{"formula": "orthorhombic vanadium cobalt nickel silicide (VCoNi3Si7)", "sg": "Amm2, #38", "xc": "vdW-DF3-opt1", "density of states within about 0.4 eV of the Fermi energy [states/eV per atom]": 0.388}
{"formula": "rhombohedral C3NS3Sc8", "sg": "R-3m, #166", "case": "Hf incorporated on the Sc sublattice (Hf(Sc)) (6-fold site), 1 of 16 replaced", "xc": "r2SCAN", "density of states within about 0.4 eV of the Fermi energy [states/eV per atom]": 0.314}
{"formula": "tetragonal W-Ir-Co compound W2IrCo", "sg": "P4/mmm, #123", "xc": "optB88-vdW", "density of states within about 0.4 eV of the Fermi energy [states/eV per atom]": 0.607}
{"formula": "rhombohedral palladium telluride (Pd2Te3)", "sg": "R-3, #148", "case": "neutral Pd-site vacancy (V(Pd)) (8-fold site), supercell of 40 atoms", "xc": "HSE06", "density of states within about 0.4 eV of the Fermi energy [states/eV per atom]": 0.409}